Calculated properties

monoclinic Lu2Ru3Fe3Si4 [P2/m], constrained to the La2Ru3Fe3Si4 lattice by revPBE+U -> density of states within about 0.4 eV of the Fermi level 0.772 states/eV per atom, spin polarisation near the Fermi level -39.39 %, largest spin moment on one atom 1.625 μB
Fe3Au3O8 [R32] by GGA-PBEsol -> density of states within about 0.4 eV of the Fermi level 0.549 states/eV per atom, spin polarisation near the Fermi level -55.78 %, largest spin moment on one atom 2.439 μB
Al2B2N3Sb [P3m1] by PBE+D3(BJ) -> density of states within about 0.4 eV of the Fermi level 0.107 states/eV per atom
orthorhombic Hf2NbVO8 [Cmm2], uniaxial strain ε = -3% along [100] by LDA (remark: doubtful) -> density of states within about 0.4 eV of the Fermi level 0.327 states/eV per atom, spin polarisation near the Fermi level 91.42 %